Calculated properties

compound; symmetry; system; method; remark; result
4H-SiC; P6_3mc; Be-P pair (Be_Si–P_Si), in its lowest form at each charge; r2SCAN meta-GGA; not checked against measurements; "lowest principal value of the defect elastic dipole, q = -1, Fermi energy at the valence-band maximum (expansion positive) -7.0 eV; middle principal elastic dipole moment at charge -1, Fermi level at VBM (sign convention: positive expands the crystal) -6.3 eV; largest principal value of the elastic dipole tensor in charge state -1 with the Fermi level at the VBM (positive for lattice expansion) -2.0 eV"
HfZrO4; Pc; Mg-W pair (Mg_Hf–W_Hf), an ordered alloy, in its lowest form at each charge; HSE06 hybrid DFT; not checked against measurements; "lowest eigenvalue of the elastic dipole tensor in charge state 0 (positive for lattice expansion) -9.1 eV; median of the three elastic dipole tensor eigenvalues for the defect with charge 0 (positive when the crystal tends to expand) -4.6 eV; highest principal component of the elastic dipole tensor, P_max (charge state 0, positive for expansion of the host) 0.7 eV"